Task: estimate the PBEsol result for the band of the antisymmetric deformation of CH3 bonded to Ga (2 modes per cell) at the reacting site after the step GaMe3 → GaMe2* + Me* on bare Mo(110) (1.1 nm² cell) (remark: not checked against measurements; the product may have lower forms).
Answer: IR intensity per cell with the field normal to the surface 0.2 km/mol

Task: estimate the rev-vdW-DF2 result for the band of the O-H stretch of hydrogen-bonded OH bonded to Si (one mode per cell) at the reacting site after the step Hf-O-H* + Hf(NMe2)4 → Hf-O-Hf(NMe2)3* + HNMe2 (earlier: HfCl4 binds at O-H and loses Cl as HCl, then H2O replaces the grafted group's Cl with OH, releasing HCl (three times)) on OH-terminated α-cristobalite SiO$_2$(101) with 4.9 single Si-OH groups per nm² (1.6 nm² surface cell) (remark: not checked against measurements; the product may have lower forms).
Answer: IR intensity per cell with the field normal to the surface 1300 km/mol

Task: estimate the rev-vdW-DF2 result for the band of the symmetric N-C stretch of CH3 bonded to N (the lower in wavenumber of 2 such; one mode per cell) at the reacting site after the step HfCp(NMe2)3 → Hf(C5H5)(NMe2)2* + NMe2* on clean (100) face of silicon with p(2×2)-ordered buckled dimers (1.2 nm² surface cell) (remark: not checked against measurements; the product may have lower forms).
Answer: IR intensity per cell with the field normal to the surface 3.6 km/mol

Task: estimate the rev-vdW-DF2 result for the band of the skeletal bend at N bonded to two C and two Ir (mixed with the rock of CH3 bonded to N; the higher in wavenumber of 2 such; one mode per cell) at the reacting site after the step SiMe3* → SiMe2* + Me* (earlier: SiMe3(NMe2) dissociates at its bond to NMe2) on bare Ir(111) (1.0 nm² cell) (remark: not checked against measurements; the product may have lower forms).
Answer: IR intensity per cell with the field normal to the surface 0.0 km/mol

Task: estimate the PBEsol result for the band of the Si-H stretch of SiH2 bonded to C and Ge (2 modes per cell) at the reacting site after the step SiH3CH3(g) → SiH2CH3* + H* (at the two atoms of one dimer (bare Ge and bare Ge)) on bare Ge(001) slab with the (2×1) reconstruction (2.6 nm² surface cell) (remark: not checked against measurements; the product may have lower forms).
Answer: IR intensity per cell with the field normal to the surface 19 km/mol

Task: estimate the rev-vdW-DF2 result for the band of the C-C stretch of CH bonded to two C and Ru (mixed with the bend of CH bonded to two C and Ru; the 2nd highest in wavenumber of 4 such; one mode per cell) at the reacting site after the step C5H5* → C5H4* + H* (earlier: Cp is adsorbed alone) on bare Ru(0001) surface (1.0 nm² surface cell) (remark: not checked against measurements; the product may have lower forms).
Answer: IR intensity per cell with the field normal to the surface 0.0 km/mol

Task: estimate the PBEsol result for the band of the bend of OH bonded to two Hf (the 2nd highest in wavenumber of 4 such; one mode per cell) at the reacting site after the step O-H* + HfCl4 → O-HfCl3* + HCl on hydroxylated monoclinic HfO2(001), with 7.6 bridging OH per nm² (1.1 nm² cell) (remark: not checked against measurements; the product may have lower forms; rough, from few k-points).
Answer: in-plane IR intensity per cell (x + y) 200 km/mol

Q: What does rev-vdW-DF2 give for the band of the rock of CH3 bonded to N (mixed with the antisymmetric deformation of CH3 bonded to N; the highest in wavenumber of 3 such; one mode per cell) at the reacting site after the step SiMe3(NMe2) → SiMe3* + NMe2* on pristine β-Ga$_2$O$_3$(010) (1.4 nm² surface cell) (remark: not checked against measurements; the product may have lower forms)?
A: The IR intensity per cell with the field normal to the surface is 0.6 km/mol.

Task: estimate the rev-vdW-DF2 result for the band of the O-H stretch of hydrogen-bonded OH bonded to Si (the higher in wavenumber of 2 such; 2 modes per cell) at the reacting site after the step O-H* + Hf(NMe2)4 → O-Hf(NMe2)3* + HNMe2 on (0001)-oriented β-Si$_3$N$_4$ with 6.0 OH and 6.0 NH surface species per nm² (1.5 nm² surface cell) (remark: not checked against measurements; the product may have lower forms).
Answer: IR intensity per cell with the field normal to the surface 28 km/mol

Q: What does r2SCAN+rVV10 give for the band of the antisymmetric N-C stretch of CH3 bonded to N (mixed with the rock of CH3 bonded to N; the lower in wavenumber of 2 such; one mode per cell) at the reacting site before the step NMe2* + H* → HNMe2 (earlier: HNMe2 dissociates at a bond to H) on bare Rh(111) surface (1.0 nm² surface cell) (remark: not checked against measurements)?
A: The IR intensity per cell with the field normal to the surface is 0.0 km/mol.

Task: estimate the r2SCAN+rVV10 result for the band of the bend of OH bonded to two Zr (the 2nd highest in wavenumber of 4 such; one mode per cell) at the reacting site after the step O-H* + MoO2Cl2 → O-MoO2Cl* + HCl on hydroxylated monoclinic ZrO2(001), with 7.5 bridging OH per nm² (1.1 nm² cell) (remark: not checked against measurements; the product may have lower forms).
Answer: IR intensity per cell with the field normal to the surface 0.7 km/mol

Q: What does PBEsol give for the band of the umbrella of SiH3 bonded to Si (one mode per cell) at the reacting site after the step Si2H6(g) → Si2H5* + H* (at the two atoms of one dimer (bare Si and bare Si)) on clean Si$_{0.5}$Ge$_{0.5}$(001) (2 × 1) (2.5 nm² surface cell) (remark: not checked against measurements; the product may have lower forms; rough, from few k-points)?
A: The in-plane IR intensity per cell (x + y) is 490 km/mol.